formula  space group  case  experimental value  functional  remark  result
ordered Ba0.5Ca1.5La3Sc2Mg3Ge5H3  P4mm, no. 99  -  -  DFT (r2SCAN)  -  area-weighted mean surface energy from the Wulff construction 0.64 J m⁻²; dominant facet family's share of the equilibrium crystal shape (ECS) area 63 %; flatness of the equilibrium crystal shape 3.26; degree of elongation of the equilibrium particle shape 1; Wulff shape sphericity Ψ 0.72; 5 nm particle formation energy -0.609 eV per atom
LiTiW6Si14N28  R3, no. 146  -  -  r2SCAN+rVV10  with most of the surface rearranged  area-weighted mean surface energy from the Wulff construction 0.73 J m⁻²; dominant facet family's share of the equilibrium crystal shape (ECS) area 85 %; flatness of the equilibrium crystal shape 10.35; degree of elongation of the equilibrium particle shape 1; Wulff shape sphericity Ψ 0.43
KZr4N5  R-3m, no. 166  -  -  DFT (r2SCAN)  -  area-weighted mean surface energy from the Wulff construction 0.94 J m⁻²; dominant facet family's share of the equilibrium crystal shape (ECS) area 55 %; flatness of the equilibrium crystal shape 2.29; degree of elongation of the equilibrium particle shape 1; Wulff shape sphericity Ψ 0.75; 5 nm particle formation energy -1.573 eV per atom
La4Y2O9  C2/m  -  -  DFT (r2SCAN)  -  area-weighted mean surface energy from the Wulff construction 0.89 J m⁻²; dominant facet family's share of the equilibrium crystal shape (ECS) area 25 %; flatness of the equilibrium crystal shape 1.13; degree of elongation of the equilibrium particle shape 1.18; Wulff shape sphericity Ψ 0.89; 5 nm particle formation energy -3.607 eV per atom
SrRh3O6  C2/m, no. 12  -  -  DFT (r2SCAN)  -  area-weighted mean surface energy from the Wulff construction 0.87 J m⁻²; dominant facet family's share of the equilibrium crystal shape (ECS) area 59 %; flatness of the equilibrium crystal shape 2.73
AgZnF4  P2_1/c, no. 14  -  -  DFT (r2SCAN)  -  area-weighted mean surface energy from the Wulff construction 0.37 J m⁻²; dominant facet family's share of the equilibrium crystal shape (ECS) area 48 %; flatness of the equilibrium crystal shape 2.04; degree of elongation of the equilibrium particle shape 1.02; Wulff shape sphericity Ψ 0.82; 5 nm particle formation energy -1.891 eV per atom
C15 RbBi2  -  -  -  r2SCAN+rVV10  -  area-weighted mean surface energy from the Wulff construction 0.33 J m⁻²; flatness of the equilibrium crystal shape 1; degree of elongation of the equilibrium particle shape 1; Wulff shape sphericity Ψ 0.98; 5 nm particle formation energy -0.283 eV per atom
CsInB2N2  P-6m2  -  -  r2SCAN+rVV10  -  area-weighted mean surface energy from the Wulff construction 0.31 J m⁻²; dominant facet family's share of the equilibrium crystal shape (ECS) area 82 %; flatness of the equilibrium crystal shape 8.1; degree of elongation of the equilibrium particle shape 1; Wulff shape sphericity Ψ 0.48
Rb2Ni9In2Sn5  P-3m1, no. 164  -  -  r2SCAN+rVV10  -  area-weighted mean surface energy from the Wulff construction 0.38 J m⁻²; dominant facet family's share of the equilibrium crystal shape (ECS) area 74 %; flatness of the equilibrium crystal shape 5.31; degree of elongation of the equilibrium particle shape 1; Wulff shape sphericity Ψ 0.60; 5 nm particle formation energy -0.078 eV per atom
Sc2Nb2AlC2Br  P63/mmc  face: (0 0 1)  -  DFT (r2SCAN)  -  area-weighted mean surface energy from the Wulff construction 0.45 J m⁻²; dominant facet family's share of the equilibrium crystal shape (ECS) area 81 %; flatness of the equilibrium crystal shape 7.61; degree of elongation of the equilibrium particle shape 1; Wulff shape sphericity Ψ 0.51; 5 nm particle formation energy -0.738 eV per atom
K4BaCu6O12  Cmmm, no. 65  -  -  r2SCAN+U  -  area-weighted mean surface energy from the Wulff construction 0.37 J m⁻²; dominant facet family's share of the equilibrium crystal shape (ECS) area 68 %; flatness of the equilibrium crystal shape 1.68; degree of elongation of the equilibrium particle shape 2.59; Wulff shape sphericity Ψ 0.74; 5 nm particle formation energy -1.144 eV per atom
Zn3N2  C2/m  -  -  DFT (r2SCAN)  -  area-weighted mean surface energy from the Wulff construction 0.68 J m⁻²; dominant facet family's share of the equilibrium crystal shape (ECS) area 39 %; flatness of the equilibrium crystal shape 1.18; degree of elongation of the equilibrium particle shape 1.04; Wulff shape sphericity Ψ 0.84; 5 nm particle formation energy 0.083 eV per atom
TlCu2Te2  I4/mmm  -  -  r2SCAN+rVV10  -  area-weighted mean surface energy from the Wulff construction 0.38 J m⁻²; flatness of the equilibrium crystal shape 1.35; degree of elongation of the equilibrium particle shape 1; Wulff shape sphericity Ψ 0.89; 5 nm particle formation energy -0.105 eV per atom
kusachiite (copper bismuthate)  -  -  -  DFT (r2SCAN)  -  area-weighted mean surface energy from the Wulff construction 0.60 J m⁻²; flatness of the equilibrium crystal shape 1.32; degree of elongation of the equilibrium particle shape 1; 5 nm particle formation energy -1.085 eV per atom
dirubidium disulfide  P-62m, no. 189  -  -  r2SCAN+rVV10  with most of the surface rearranged  area-weighted mean surface energy from the Wulff construction 0.31 J m⁻²; dominant facet family's share of the equilibrium crystal shape (ECS) area 49 %; flatness of the equilibrium crystal shape 1; degree of elongation of the equilibrium particle shape 1.02; Wulff shape sphericity Ψ 0.94; 5 nm particle formation energy -1.019 eV per atom
scandium orthoaluminate  C2/m, no. 12  -  -  DFT (r2SCAN)  -  area-weighted mean surface energy from the Wulff construction 1.05 J m⁻²; dominant facet family's share of the equilibrium crystal shape (ECS) area 46 %; flatness of the equilibrium crystal shape 1.8; degree of elongation of the equilibrium particle shape 1.31; Wulff shape sphericity Ψ 0.80; 5 nm particle formation energy -3.443 eV per atom
V2CdC  P-3m1, no. 164  face: (1 0 6)  -  DFT (r2SCAN)  -  area-weighted mean surface energy from the Wulff construction 0.46 J m⁻²; dominant facet family's share of the equilibrium crystal shape (ECS) area 82 %; flatness of the equilibrium crystal shape 9.7; degree of elongation of the equilibrium particle shape 1; Wulff shape sphericity Ψ 0.44; area fraction of {106} facets in the Wulff shape 17 %
pyrochlore Gd2Mo2O7  -  -  -  DFT (r2SCAN)  -  area-weighted mean surface energy from the Wulff construction 1.17 J m⁻²; flatness of the equilibrium crystal shape 1; degree of elongation of the equilibrium particle shape 1; 5 nm particle formation energy -2.727 eV per atom
Be2BO2(BO3)  Ima2, no. 46  -  -  DFT (r2SCAN)  -  area-weighted mean surface energy from the Wulff construction 1.21 J m⁻²; flatness of the equilibrium crystal shape 1.02; 5 nm particle formation energy -2.673 eV per atom
Sc2HfGeSe6  R-3, no. 148  -  -  DFT (r2SCAN)  -  area-weighted mean surface energy from the Wulff construction 0.18 J m⁻²; dominant facet family's share of the equilibrium crystal shape (ECS) area 70 %; flatness of the equilibrium crystal shape 5.43; degree of elongation of the equilibrium particle shape 1; 5 nm particle formation energy -1.382 eV per atom
NaSc6HfTa2C6F6  C2/m, no. 12  -  -  DFT (r2SCAN)  -  area-weighted mean surface energy from the Wulff construction 0.63 J m⁻²; dominant facet family's share of the equilibrium crystal shape (ECS) area 64 %; flatness of the equilibrium crystal shape 4.22; degree of elongation of the equilibrium particle shape 1.01; Wulff shape sphericity Ψ 0.62; 5 nm particle formation energy -2.040 eV per atom
W2Ir7Tl  I4/mmm, no. 139  -  -  DFT (r2SCAN)  -  area-weighted mean surface energy from the Wulff construction 0.75 J m⁻²; dominant facet family's share of the equilibrium crystal shape (ECS) area 79 %; flatness of the equilibrium crystal shape 7.61; degree of elongation of the equilibrium particle shape 1; Wulff shape sphericity Ψ 0.51; 5 nm particle formation energy 0.015 eV per atom
V5Ge3  I4/mcm  face: (0 0 1)  -  DFT (r2SCAN)  -  area-weighted mean surface energy from the Wulff construction 1.93 J m⁻²; dominant facet family's share of the equilibrium crystal shape (ECS) area 26 %; flatness of the equilibrium crystal shape 1.17; degree of elongation of the equilibrium particle shape 1; Wulff shape sphericity Ψ 0.97; 5 nm particle formation energy -0.216 eV per atom
LaV3O9  P2_1/m, no. 11  -  -  DFT (r2SCAN)  -  area-weighted mean surface energy from the Wulff construction 0.48 J m⁻²; dominant facet family's share of the equilibrium crystal shape (ECS) area 32 %; flatness of the equilibrium crystal shape 1.4; degree of elongation of the equilibrium particle shape 1.03; Wulff shape sphericity Ψ 0.89; 5 nm particle formation energy -2.782 eV per atom
rutile-type ZrO2  P42/mnm  -  ZrO2 (amorphous): mean surface energy 0.7 J/m² (surface enthalpy, derived from calorimetric data)  DFT (r2SCAN)  -  area-weighted mean surface energy from the Wulff construction 1.31 J m⁻²; dominant facet family's share of the equilibrium crystal shape (ECS) area 43 %; flatness of the equilibrium crystal shape 1; degree of elongation of the equilibrium particle shape 1.3; Wulff shape sphericity Ψ 0.92; 5 nm particle formation energy -3.543 eV per atom
CsSc12Hf8B4S18  Pmm2  -  -  r2SCAN+rVV10  -  area-weighted mean surface energy from the Wulff construction 0.61 J m⁻²; dominant facet family's share of the equilibrium crystal shape (ECS) area 69 %; flatness of the equilibrium crystal shape 4.06; degree of elongation of the equilibrium particle shape 1.02; Wulff shape sphericity Ψ 0.64; 5 nm particle formation energy -1.704 eV per atom
KTa6Si6N15  P-62m, no. 189  -  -  DFT (r2SCAN)  -  area-weighted mean surface energy from the Wulff construction 0.85 J m⁻²; dominant facet family's share of the equilibrium crystal shape (ECS) area 74 %; flatness of the equilibrium crystal shape 5.25; degree of elongation of the equilibrium particle shape 1; 5 nm particle formation energy -1.131 eV per atom
Li4Sn  I4/m, no. 87  -  -  DFT (LDA)  -  area-weighted mean surface energy from the Wulff construction 0.61 J m⁻²; dominant facet family's share of the equilibrium crystal shape (ECS) area 51 %; flatness of the equilibrium crystal shape 1; degree of elongation of the equilibrium particle shape 1.01; Wulff shape sphericity Ψ 0.90; 5 nm particle formation energy -0.319 eV per atom
beta-tellurium(IV) oxide  -  -  -  r2SCAN+rVV10  -  area-weighted mean surface energy from the Wulff construction 0.42 J m⁻²; dominant facet family's share of the equilibrium crystal shape (ECS) area 44 %; flatness of the equilibrium crystal shape 1.96; degree of elongation of the equilibrium particle shape 1.64; Wulff shape sphericity Ψ 0.81; 5 nm particle formation energy -1.055 eV per atom
Ta6Nb2PbSnB8  Imm2, no. 44  -  -  DFT (r2SCAN)  -  area-weighted mean surface energy from the Wulff construction 0.76 J m⁻²; dominant facet family's share of the equilibrium crystal shape (ECS) area 79 %; flatness of the equilibrium crystal shape 7.09; degree of elongation of the equilibrium particle shape 1.19; Wulff shape sphericity Ψ 0.50; 5 nm particle formation energy -0.550 eV per atom
Cs3Ag14Cd10  P-3, no. 147  -  -  r2SCAN+rVV10  -  area-weighted mean surface energy from the Wulff construction 0.27 J m⁻²; dominant facet family's share of the equilibrium crystal shape (ECS) area 71 %; flatness of the equilibrium crystal shape 4.26; degree of elongation of the equilibrium particle shape 1; 5 nm particle formation energy 0.056 eV per atom
La2WO6  P-62c, no. 190  -  -  r2SCAN+U  -  area-weighted mean surface energy from the Wulff construction 0.81 J m⁻²; flatness of the equilibrium crystal shape 1.05; degree of elongation of the equilibrium particle shape 1; Wulff shape sphericity Ψ 0.91; 5 nm particle formation energy -3.164 eV per atom